CdZnTe2 (P3m1), on the lattice of MgZnTe2
functional: HSE06
calculated energy band gap: 1.72 eV

KInO2 (No. 160)
functional: HSEsol
calculated energy band gap: 3.82 eV

CsSnSbBr6 (No. 149)
functional: r²SCAN0
calculated energy band gap: 4.11 eV

Mg2Zn2S3Te (No. 156)
functional: r²SCAN+SOC
calculated energy band gap: 0.39 eV

Ca2MgNSb (No. 123)
functional: SCAN+rVV10
calculated energy band gap: 0.00 eV

PtAg2Zn3 (No. 123)
functional: HSE06
calculated energy band gap: 0.00 eV

sphalerite-type cadmium(II) selenide, -0.8% uniaxial strain along [111]
functional: HSE06
calculated energy band gap: 1.48 eV
lab value: unstrained CdSe (zincblende, F-43m): band gap 1.7 eV (300 K)

W3Cr5 (No. 123)
functional: WC
calculated energy band gap: 0.00 eV

aluminum orthoniobate (No. 216)
functional: r²SCAN-L
calculated energy band gap: 4.99 eV

CdZnS2 (No. 160)
functional: PBEsol+U
calculated energy band gap: 1.29 eV

rutile SnO2 (P42/mnm)
functional: LDA
calculated energy band gap: 0.98 eV
lab value: band gap 3.5 eV (approximate)

vanadium(IV) sulfide (No. 166), on the lattice of TaS2
functional: rVV10
calculated energy band gap: 0.00 eV